First-principles data

[OFR2] ZrTiCSe in P-6m2, neutral N interstitial, 32-atom cell: electronic density of states near the Fermi level (within about 0.4 eV) = 0.319 states/eV per atom
[TM] Pt2PdIn4, (10-11) film, about 7 Å thick (on the ordered crystal's own axes), with Ga for the outermost In: computed band gap = 0.00 eV
[HSE06 hybrid DFT] A15 Mo3Si in Pm-3n, Gd substituting for Mo, 1 in 24 (remark: doubtful: it includes the strain energy of another functional's geometry): substitution energy = 2.41 eV
[r2SCAN meta-GGA] calcium nickel silver germanide (CaNiAgGe) in No. 129, gallium-for-germanium substitution, 1 in 8: lattice parameter a = 3.977 Å, unit cell dimension c = 10.02 Å, mean dopant-site bond length (CN = 4) = 2.350 Å, lattice volume change on a per-atom basis = 0.131 %
[DFT (PBEsol)] calcium nickel silicide (CaNi4Si2) in No. 140: bulk elastic modulus = 155 GPa
[HSE06 hybrid DFT] BaNCOI in No. 62, silicon-for-carbon substitution, 1 in 8: substitution energy = 0.87 eV
[r2SCAN+SOC] intermetallic Sc2Cu4AlGa5 in No. 65 (remark: doubtful: the cell and its end members may not have kept one structure): mixing energy relative to ScCu2Al3 and ScCu2Ga3 in the P6/mmm structure = -8.433 meV atom⁻¹
[DFT (PBEsol)] Pb4Ge2TeSe5 in No. 12: crystallographic density Dx = 7.748 g/cm3, mean nearest-neighbour (NN) spacing = 2.903 Å, lattice parameter a = 7.300 Å, b-axis length = 12.77 Å, unit cell dimension c = 7.306 Å, lattice angle β of the conventional cell = 109.6 degrees
[DFT (PBEsol)] ordered Ga0.875Al0.125Sb in No. 25, neutral aluminum-on-gallium antisite defect (site 2 of 5), 32-atom cell, from the pure elements: formation energy = 0.01 eV
[HISS] intermetallic Pd9NiSn2 in No. 123, lead-for-tin substitution, 1 in 4 (remark: doubtful: the cells may be in different spin or electronic states, so their differences needn't come from the stated change): total spin magnetic moment of the cell = 4.845 μB
[HSE12] Zr2NiAsP (11-20) in No. 194, 7.6 Å film: WF = 3.89 eV
[r2SCANh] MgCu2SiS4 in No. 31, iron-for-magnesium substitution, 1 in 4: computed largest energy gap near the Fermi level = 1.964 eV, computed E_LUMO − E_HOMO = 1.964 eV, total spin magnetic moment of the cell = 4 μB, largest single-site spin moment (m_max) = 3.469 μB [experiment: undoped MgCu2SiS4 (orthorhombic, Pmn21): band gap 3.2 eV]